Calculated properties

According to r2SCAN+rVV10, the (100) surface of RbCdBrCl2 (P4/mbm) has an ionization potential (IP) of 7.24 eV. At the r²SCAN level, tetragonal Be3HgTe4 (102) (I-42m, No. 121) shows an ionization potential (IP) of 5.49 eV. According to r2SCAN+rVV10, the (201) surface of LiB4N4 (C2/m) has an ionization potential (IP) of 5.07 eV. At the r²SCAN level, cubic F6GeTi (100) (P213, No. 198) shows an ionization potential (IP) of 8.62 eV. According to r²SCAN, orthorhombic CdN2Si (100) (Pna21, No. 33) has an ionization potential (IP) of 5.21 eV. At the r²SCAN level, monoclinic GeO8Sn3 (111) (P21/c, No. 14) shows an ionization potential (IP) of 7.86 eV. According to r²SCAN, the (0001) surface of Ba9Ge3N10 (P63/m) has an ionization potential (IP) of 2.23 eV. At the r2SCAN+rVV10 level, trigonal Al3Bi3S13W2 (0001) (P312, No. 149) shows an ionization potential (IP) of 4.37 eV. According to r2SCAN+U, monoclinic Li4MoO5 (111) (C2/c, No. 15) has an ionization potential (IP) of 5.61 eV. At the r2SCAN+rVV10 level, monoclinic Ga2InTe3 (001) (C2/m, No. 12) shows an ionization potential (IP) of 5.30 eV. At the r²SCAN level, monoclinic yttrium niobate (010) shows an ionization potential (IP) of 7.77 eV. According to r2SCAN+rVV10, trigonal GeTe5Zn4 (11-20) (P3m1, No. 156) has an ionization potential (IP) of 5.15 eV. According to r²SCAN, tetragonal Ag2O2Zn (100) (P41212, No. 92) has an ionization potential (IP) of 4.94 eV. According to r2SCAN+rVV10, the (101) surface of KAgMgSnO4 (P21/c) has an ionization potential (IP) of 4.41 eV. According to r²SCAN, rhombohedral CaHfN2 (10-14) (R-3m, No. 166) has an ionization potential (IP) of 3.41 eV. At the r2SCAN+rVV10 level, the (010) surface of GaS2 (P-1) shows an ionization potential (IP) of 5.34 eV.